crystal, space group, method, Pb–neighbour distance averaged over the 6 closest atoms [angstrom]
orthorhombic Fe₆SnPb₅ intermetallic, "Imm2, orthorhombic", r2SCAN, 2.794